When Y<sub>2</sub>ScN<sub>3</sub> (C2/m) (temperature: 300) is calculated with r2SCAN, the lattice thermal conductivity in its best direction at 300 K by the Boltzmann equation in r2SCAN is 9.20 W/(m K), the mean lattice thermal conductivity with one isotope of each element at 300 K by the Boltzmann equation in r2SCAN is 9.04 W/(m K), the share of the heat-carrying phonons' scattering that is by four-phonon collisions at 300 K by the Boltzmann equation in r2SCAN is 8.2 %, the free path beyond which half of the heat is carried at 300 K by the Boltzmann equation in r2SCAN is 47.6 nm, the lattice thermal conductivity along a at 300 K by the Boltzmann equation in r2SCAN is 8.99 W/(m K) and the lattice thermal conductivity along b at 300 K by the Boltzmann equation in r2SCAN is 9.10 W/(m K).
We ran HSE06 on Ag<sub>2</sub>GeO<sub>3</sub> (P2<sub>1</sub>2<sub>1</sub>2<sub>1</sub>) (temperature: 300) and found that its lattice thermal conductivity along c at 300 K by the Boltzmann equation in HSE06 is 1.19 W/(m K).
We ran r2SCAN on a (110) slab of K<sub>4</sub>Si<sub>23</sub> (Pm-3n) and found that its surface energy is 0.70 J/m².
When CsZr<sub>2</sub>(AsO<sub>4</sub>)<sub>3</sub> (R-3c) is calculated with HSE06, the formation energy is -2.20 eV per atom.